Relaxed structures from a DFT study of W(CO)6 adsorbed on fluorinated bixbyite Y2O3(111), with 3.1 bridging F per nm²

They can include metastable forms and reference structures, such as a clean host or a free molecule. Learned potentials proposed many of the starting structures, and made any amorphous part.

A slab (C6F12O72WY48), relaxed in r2SCAN+rVV10 with the first 43 atoms held:
139
Lattice="14.9658 0 0 -7.4829 12.9608 0 0 0 30" pbc="T T F"
F 4.047 0.017 5.001
F 12.923 3.493 5
F 5.474 9.456 5.006
F 0.049 6.609 5.212
F -1.782 9.61 5.212
F 1.732 9.696 5.212
O 3.622 6.319 5.573
O -3.82 6.661 5.574
O 0.197 12.935 5.573
O 10.936 0.109 5.799
O 9.258 3.16 5.781
O 2.113 3.43 5.799
O 5.593 3.358 5.781
O 7.597 6.435 5.781
O 9.4 9.412 5.8
Y -1.974 5.538 6.064
Y 3.67 8.479 6.064
Y -1.698 11.896 6.064
Y 3.773 2.04 6.223
Y 7.346 2.067 6.154
Y 11.31 2.242 6.223
Y 9.499 5.325 6.154
Y 5.602 5.561 6.154
Y 7.366 8.671 6.223
Y 0 8.637 6.348
Y 1.764 5.469 6.401
Y -3.626 8.694 6.401
Y 1.86 11.75 6.401
Y 0.272 2.369 6.498
Y -5.563 11.536 6.499
Y 5.291 12.004 6.497
O 1.866 0.789 6.745
O 13.347 1.215 6.743
O 7.237 10.947 6.746
O 5.519 0.789 7.097
O 11.52 4.381 7.097
O -0.263 4.499 7.071
O 5.409 7.783 7.095
O 3.713 10.479 7.072
O -3.451 10.934 7.072
O -1.658 7.551 7.281
O 1.77 7.746 7.28
O -0.112 10.617 7.281
O 7.58 2.312 8.308
O 5.697 5.233 8.303
O 9.158 5.387 8.299
O 11.037 1.938 8.457
O 3.646 2.425 8.462
O 7.759 8.581 8.454
O 2.039 5.164 8.615
O -4.042 8.612 8.614
O 1.985 12.153 8.62
O 0.258 2.14 8.712
O -5.738 11.661 8.72
O 5.5 12.099 8.712
Y 2.113 0.93 9.067
Y 13.102 1.36 9.084
Y 7.234 10.653 9.094
Y 5.635 1.355 9.194
Y 10.987 4.199 9.189
Y 5.824 7.407 9.184
Y 0.012 4.332 9.284
Y -3.724 10.768 9.304
Y 3.727 10.801 9.298
Y 7.479 4.311 9.375
Y 9.325 7.294 9.445
Y 9.151 1.232 9.458
Y 3.967 4.436 9.47
Y 1.867 7.308 9.522
Y -2.11 7.671 9.5
Y 0.209 10.944 9.525
O -0.226 6.487 9.89
O 1.954 9.542 9.914
O -1.746 9.88 9.874
O 4.033 0.007 9.999
O 12.951 3.477 9.965
O 5.484 9.458 9.984
O 7.198 0.07 10.209
O 11.304 6.198 10.162
O 3.921 6.703 10.176
O 5.756 3.242 10.368
O 9.287 3.386 10.389
O 7.382 6.331 10.372
O 13.212 0.855 11.306
O 1.646 1.062 11.315
O 7.627 10.973 11.325
O 0.292 4.127 11.489
O 9.446 7.847 11.524
O 3.803 11.142 11.493
O 9.593 0.825 11.557
O 3.43 4.286 11.573
O -3.981 10.672 11.567
O 1.617 7.49 11.848
O -1.849 7.786 11.828
O 0.138 10.697 11.871
Y -0.204 6.237 12.133
Y -3.992 12.937 12.131
Y -1.732 3.163 12.166
Y 2.172 9.693 12.161
Y 5.624 9.849 12.188
Y -1.96 9.895 12.179
Y 7.469 12.939 12.258
Y 7.738 0.012 12.395
Y 3.632 6.443 12.402
Y -3.766 6.557 12.397
Y 5.441 3.339 12.549
Y 7.622 6.572 12.524
Y 11.367 0.151 12.553
Y 1.947 3.112 12.553
Y 9.387 3.067 12.564
Y 9.19 9.688 12.558
O 7.347 2.21 12.714
O -2.071 5.193 12.794
O 4.003 8.581 12.806
O 9.381 5.27 12.888
O 5.686 5.523 12.859
O 3.773 1.939 12.985
O 11.411 2.321 12.963
O 7.291 8.678 13.052
O -1.947 12.344 13.071
F -0.041 2.024 13.379
F 5.762 11.891 13.406
F -5.703 11.996 13.391
F 1.838 5.222 13.537
F -4.001 8.575 13.545
F 2.113 11.855 13.467
C -1.647 11.83 14.288
O -1.926 10.611 14.413
O 9.301 1.544 14.825
C 8.384 0.921 15.202
O 5.556 2.824 15.171
C 5.921 1.769 15.491
W 6.789 0.022 15.966
O 0.993 10.267 16.003
C 0.377 11.229 16.07
C -2.39 12.303 16.956
O -3.332 11.977 17.509
C 7.437 0.698 17.756
O 7.799 1.058 18.784

A slab (C6F12O72WY48), relaxed in r2SCAN+rVV10 with the first 43 atoms held:
139
Lattice="14.9658 0 0 -7.4829 12.9608 0 0 0 30" pbc="T T F"
F 4.047 0.017 5.001
F 12.923 3.493 5
F 5.474 9.456 5.006
F 0.049 6.609 5.212
F -1.782 9.61 5.212
F 1.732 9.696 5.212
O 3.622 6.319 5.573
O -3.82 6.661 5.574
O 0.197 12.935 5.573
O 10.936 0.109 5.799
O 9.258 3.16 5.781
O 2.113 3.43 5.799
O 5.593 3.358 5.781
O 7.597 6.435 5.781
O 9.4 9.412 5.8
Y -1.974 5.538 6.064
Y 3.67 8.479 6.064
Y -1.698 11.896 6.064
Y 3.773 2.04 6.223
Y 7.346 2.067 6.154
Y 11.31 2.242 6.223
Y 9.499 5.325 6.154
Y 5.602 5.561 6.154
Y 7.366 8.671 6.223
Y 0 8.637 6.348
Y 1.764 5.469 6.401
Y -3.626 8.694 6.401
Y 1.86 11.75 6.401
Y 0.272 2.369 6.498
Y -5.563 11.536 6.499
Y 5.291 12.004 6.497
O 1.866 0.789 6.745
O 13.347 1.215 6.743
O 7.237 10.947 6.746
O 5.519 0.789 7.097
O 11.52 4.381 7.097
O -0.263 4.499 7.071
O 5.409 7.783 7.095
O 3.713 10.479 7.072
O -3.451 10.934 7.072
O -1.658 7.551 7.281
O 1.77 7.746 7.28
O -0.112 10.617 7.281
O 7.581 2.312 8.308
O 5.697 5.232 8.303
O 9.158 5.387 8.299
O 11.036 1.938 8.458
O 3.646 2.425 8.462
O 7.758 8.581 8.454
O 2.039 5.164 8.615
O -4.042 8.612 8.614
O 1.985 12.153 8.62
O 0.258 2.14 8.712
O -5.738 11.661 8.72
O 5.5 12.099 8.712
Y 2.113 0.93 9.068
Y 13.101 1.359 9.084
Y 7.234 10.653 9.094
Y 5.635 1.355 9.194
Y 10.987 4.199 9.189
Y 5.824 7.407 9.184
Y 0.011 4.331 9.284
Y -3.724 10.768 9.304
Y 3.727 10.801 9.298
Y 7.479 4.311 9.375
Y 9.325 7.294 9.445
Y 9.151 1.232 9.459
Y 3.967 4.436 9.47
Y 1.867 7.308 9.522
Y -2.111 7.67 9.5
Y 0.209 10.944 9.525
O -0.226 6.487 9.89
O 1.954 9.542 9.913
O -1.745 9.88 9.874
O 4.033 0.007 9.999
O 12.951 3.477 9.965
O 5.484 9.458 9.984
O 7.198 0.071 10.209
O 11.303 6.198 10.162
O 3.921 6.703 10.175
O 5.756 3.242 10.368
O 9.287 3.386 10.389
O 7.382 6.331 10.372
O 13.212 0.855 11.307
O 1.646 1.062 11.315
O 7.627 10.973 11.325
O 0.292 4.127 11.49
O 9.446 7.847 11.523
O 3.803 11.143 11.494
O 9.592 0.825 11.558
O 3.43 4.286 11.573
O -3.98 10.671 11.568
O 1.617 7.49 11.848
O -1.849 7.786 11.829
O 0.139 10.697 11.87
Y -0.204 6.237 12.133
Y -3.991 12.936 12.132
Y -1.733 3.163 12.166
Y 2.172 9.693 12.16
Y 5.624 9.849 12.188
Y -1.957 9.896 12.178
Y 7.469 12.939 12.258
Y 7.737 0.012 12.396
Y 3.632 6.443 12.402
Y -3.767 6.557 12.398
Y 5.44 3.339 12.549
Y 7.622 6.572 12.524
Y 11.366 0.151 12.554
Y 1.947 3.112 12.553
Y 9.387 3.067 12.565
Y 9.19 9.687 12.559
O 7.346 2.21 12.714
O -2.071 5.193 12.793
O 4.003 8.581 12.806
O 9.38 5.269 12.888
O 5.686 5.524 12.858
O 3.773 1.939 12.984
O 11.411 2.32 12.965
O 7.29 8.678 13.052
O -1.948 12.341 13.073
F -0.041 2.024 13.379
F 5.761 11.891 13.406
F -5.703 11.995 13.391
F 1.838 5.222 13.537
F -4.006 8.573 13.548
F 2.112 11.854 13.468
C -1.644 11.828 14.291
O -1.913 10.607 14.414
O 9.297 1.541 14.829
C 8.377 0.922 15.208
O 5.551 2.831 15.168
C 5.913 1.775 15.488
W 6.778 0.028 15.97
O 0.991 10.28 16.058
C 0.369 11.239 16.102
C -2.407 12.31 16.949
O -3.353 11.982 17.495
C 7.412 0.715 17.761
O 7.765 1.081 18.79

A slab (C6F12O72WY48), relaxed in r2SCAN+rVV10 with the first 43 atoms held:
139
Lattice="14.9658 0 0 -7.4829 12.9608 0 0 0 30" pbc="T T F"
F 4.047 0.017 5.001
F 12.923 3.493 5
F 5.474 9.456 5.006
F 0.049 6.609 5.212
F -1.782 9.61 5.212
F 1.732 9.696 5.212
O 3.622 6.319 5.573
O -3.82 6.661 5.574
O 0.197 12.935 5.573
O 10.936 0.109 5.799
O 9.258 3.16 5.781
O 2.113 3.43 5.799
O 5.593 3.358 5.781
O 7.597 6.435 5.781
O 9.4 9.412 5.8
Y -1.974 5.538 6.064
Y 3.67 8.479 6.064
Y -1.698 11.896 6.064
Y 3.773 2.04 6.223
Y 7.346 2.067 6.154
Y 11.31 2.242 6.223
Y 9.499 5.325 6.154
Y 5.602 5.561 6.154
Y 7.366 8.671 6.223
Y 0 8.637 6.348
Y 1.764 5.469 6.401
Y -3.626 8.694 6.401
Y 1.86 11.75 6.401
Y 0.272 2.369 6.498
Y -5.563 11.536 6.499
Y 5.291 12.004 6.497
O 1.866 0.789 6.745
O 13.347 1.215 6.743
O 7.237 10.947 6.746
O 5.519 0.789 7.097
O 11.52 4.381 7.097
O -0.263 4.499 7.071
O 5.409 7.783 7.095
O 3.713 10.479 7.072
O -3.451 10.934 7.072
O -1.658 7.551 7.281
O 1.77 7.746 7.28
O -0.112 10.617 7.281
O 7.585 2.307 8.304
O 5.701 5.233 8.298
O 9.159 5.4 8.296
O 11.035 1.936 8.458
O 3.652 2.421 8.46
O 7.757 8.584 8.457
O 2.043 5.156 8.614
O -4.046 8.616 8.614
O 1.981 12.147 8.625
O 0.257 2.138 8.719
O -5.742 11.668 8.722
O 5.497 12.099 8.717
Y 2.119 0.933 9.076
Y 13.1 1.362 9.087
Y 7.234 10.654 9.101
Y 5.638 1.344 9.189
Y 10.99 4.196 9.178
Y 5.824 7.409 9.185
Y 0.016 4.331 9.305
Y 7.485 4.318 9.35
Y -3.736 10.77 9.311
Y 3.722 10.794 9.3
Y 9.145 1.222 9.462
Y 3.97 4.434 9.458
Y 1.869 7.297 9.523
Y 9.322 7.305 9.46
Y -2.11 7.661 9.482
Y 0.203 10.944 9.537
O -0.215 6.48 9.882
O 1.945 9.536 9.918
O -1.757 9.887 9.901
O 4.038 0.007 10.009
O 12.947 3.478 9.986
O 5.483 9.459 9.987
O 11.289 6.192 10.137
O 7.189 0.068 10.217
O 3.929 6.693 10.172
O 5.779 3.235 10.359
O 9.287 3.389 10.369
O 7.382 6.328 10.372
O 13.201 0.872 11.312
O 1.671 1.085 11.324
O 7.631 10.975 11.336
O 0.295 4.142 11.528
O 3.787 11.131 11.496
O 9.586 0.839 11.565
O 3.449 4.264 11.554
O 9.44 7.859 11.552
O -3.999 10.675 11.562
O -1.851 7.755 11.722
O 1.633 7.467 11.84
O 0.129 10.681 11.892
Y -1.736 3.163 12.193
Y -0.224 6.281 12.157
Y 2.162 9.669 12.162
Y 5.621 9.849 12.194
Y -1.98 9.858 12.162
Y -3.966 12.93 12.155
Y 7.476 12.955 12.248
Y 3.641 6.429 12.405
Y -3.754 6.543 12.353
Y 0.257 12.959 12.442
Y 11.365 0.141 12.547
Y 9.393 3.088 12.521
Y 5.475 3.336 12.51
Y 7.627 6.579 12.523
Y 1.972 3.114 12.561
Y 9.184 9.709 12.61
O 7.39 2.236 12.788
O -2.08 5.19 12.799
O 4.003 8.571 12.808
O 9.386 5.277 12.871
O 5.698 5.505 12.874
O 3.837 1.941 13.018
O 11.386 2.303 13.042
O 7.281 8.678 13.05
O -2.064 12.073 13.196
F -0.037 2.025 13.382
F -3.765 8.582 13.372
F 5.765 11.897 13.393
F -5.708 12.068 13.365
F 2.127 11.904 13.489
F 1.954 5.192 13.577
O -0.693 8.241 14.341
C -1.511 11.995 14.438
O -0.527 12.742 14.616
C -1.271 9.042 14.976
O -5.121 10.015 15.12
C -4.003 10.205 15.397
W -2.124 10.521 16.014
C -0.244 10.865 16.802
C -2.793 12.229 16.958
O 0.79 11.034 17.253
O 4.347 0.243 17.444
C -2.541 9.314 17.585
O -2.782 8.625 18.471

A slab (C6F12O72WY48), relaxed in r2SCAN+rVV10 with the first 43 atoms held:
139
Lattice="14.9658 0 0 -7.4829 12.9608 0 0 0 30" pbc="T T F"
F 4.047 0.017 5.001
F 12.923 3.493 5
F 5.474 9.456 5.006
F 0.049 6.609 5.212
F -1.782 9.61 5.212
F 1.732 9.696 5.212
O 3.622 6.319 5.573
O -3.82 6.661 5.574
O 0.197 12.935 5.573
O 10.936 0.109 5.799
O 9.258 3.16 5.781
O 2.113 3.43 5.799
O 5.593 3.358 5.781
O 7.597 6.435 5.781
O 9.4 9.412 5.8
Y -1.974 5.538 6.064
Y 3.67 8.479 6.064
Y -1.698 11.896 6.064
Y 3.773 2.04 6.223
Y 7.346 2.067 6.154
Y 11.31 2.242 6.223
Y 9.499 5.325 6.154
Y 5.602 5.561 6.154
Y 7.366 8.671 6.223
Y 0 8.637 6.348
Y 1.764 5.469 6.401
Y -3.626 8.694 6.401
Y 1.86 11.75 6.401
Y 0.272 2.369 6.498
Y -5.563 11.536 6.499
Y 5.291 12.004 6.497
O 1.866 0.789 6.745
O 13.347 1.215 6.743
O 7.237 10.947 6.746
O 5.519 0.789 7.097
O 11.52 4.381 7.097
O -0.263 4.499 7.071
O 5.409 7.783 7.095
O 3.713 10.479 7.072
O -3.451 10.934 7.072
O -1.658 7.551 7.281
O 1.77 7.746 7.28
O -0.112 10.617 7.281
O 7.574 2.327 8.308
O 5.693 5.233 8.322
O 9.157 5.414 8.313
O 11.031 1.942 8.461
O 3.651 2.444 8.471
O 7.766 8.569 8.471
O 2.05 5.155 8.621
O -4.04 8.61 8.613
O 1.995 12.15 8.615
O 0.246 2.139 8.708
O -5.75 11.673 8.709
O 5.504 12.101 8.712
Y 2.115 0.938 9.089
Y 13.094 1.361 9.088
Y 7.239 10.658 9.095
Y 5.63 1.345 9.181
Y 10.981 4.201 9.198
Y 5.827 7.408 9.202
Y -0.001 4.322 9.28
Y -3.736 10.793 9.283
Y 3.733 10.804 9.288
Y 7.489 4.317 9.376
Y 9.139 1.222 9.476
Y 3.966 4.447 9.507
Y 1.875 7.303 9.5
Y 9.354 7.31 9.469
Y -2.088 7.688 9.508
Y 0.224 10.935 9.51
O -0.208 6.48 9.87
O 1.979 9.528 9.885
O -1.758 9.911 9.877
O 4.028 0.022 9.974
O 12.93 3.475 9.983
O 5.486 9.462 9.981
O 7.199 0.056 10.165
O 11.332 6.212 10.167
O 3.919 6.691 10.206
O 5.769 3.229 10.406
O 9.268 3.375 10.387
O 7.382 6.33 10.44
O 13.194 0.868 11.32
O 1.645 1.11 11.323
O 7.63 10.995 11.322
O 0.282 4.077 11.462
O -4.073 10.687 11.473
O 3.79 11.139 11.492
O 9.546 0.825 11.576
O 9.53 7.875 11.585
O 3.485 4.306 11.661
O 1.603 7.508 11.841
O -1.791 7.796 11.807
O 0.188 10.636 11.824
Y -0.202 6.212 12.122
Y 2.179 9.706 12.132
Y -1.991 10.007 12.13
Y -1.758 3.142 12.184
Y 5.631 9.853 12.184
Y -3.883 12.877 12.17
Y 14.965 -0.001 12.251
Y -3.661 6.597 12.401
Y 0.091 12.874 12.387
Y 11.322 0.136 12.548
Y 5.426 3.189 12.535
Y 3.446 6.48 12.461
Y 7.865 6.651 12.54
Y 9.366 3.032 12.571
Y 1.931 3.09 12.553
Y 9.215 9.762 12.581
O 7.312 2.135 12.841
O -2.042 5.184 12.815
O 9.521 5.25 12.768
O 4.008 8.567 12.801
O -1.955 12.155 12.792
O 3.78 1.931 13.048
O 11.373 2.288 13.038
O 7.31 8.713 13.006
O 5.939 5.43 13.068
F -0.05 2.032 13.399
F -3.69 8.905 13.446
F 5.758 11.89 13.39
F -5.695 11.997 13.408
F 1.604 5.266 13.458
F 2.043 11.891 13.511
C 5.573 5.622 14.366
O 4.33 5.679 14.526
O 9.394 7.518 14.904
O 8.847 3.368 15.142
C 8.492 6.898 15.316
C 8.136 4.215 15.501
W 7.025 5.787 16.064
C 5.957 7.529 16.359
O 5.388 8.515 16.443
C 5.627 4.58 17.015
O 4.884 3.903 17.553
C 7.984 5.912 17.841
O 8.507 5.984 18.86
